DFT results

scalar-relativistic r2SCAN gives a neutral Tc atom interacting with a neutral Cs atom in vacuum (lowest electronic state found, unrestricted calculation) a spin-squared expectation value ⟨S²⟩ at 1.4 Å of 2.01, a spin-squared expectation value ⟨S²⟩ at 1.5 Å of 2.01, a spin-squared expectation value ⟨S²⟩ at 1.6 Å of 2.01, a spin-squared expectation value ⟨S²⟩ at 1.8 Å of 1.00, a spin-squared expectation value ⟨S²⟩ at 2 Å of 1.00 and a spin-squared expectation value ⟨S²⟩ at 2.2 Å of 2.26.